Computed values

Compound; Symmetry; System; Theory; Result
monoclinic CSe5Y6; C2/m, No. 12; -; DFT-HSE06; electronic DOS in a window of about ±0.4 eV centered on the Fermi energy 0.348 states/eV per atom
V2MoMn; Fm-3m; Ti substituting for V, 6.25% Ti; DFT-PBEsol; electronic DOS in a window of about ±0.4 eV centered on the Fermi energy 0.656 states/eV per atom
trirutile O6V2W; -; Mg replacing W, substituted fraction x = 1/4; DFT-r2SCAN; "electronic DOS in a window of about ±0.4 eV centered on the Fermi energy 0.331 states/eV per atom; spin polarization ratio near the Fermi energy 99.00 %; total magnetization of the cell 12 μB; largest on-site spin moment 1.482 μB"
Hf4Ti3C3N4; R3m; B substituting for C (site 3 of 3), 16.7% B; rMS-RPBEl; electronic DOS in a window of about ±0.4 eV centered on the Fermi energy 0.300 states/eV per atom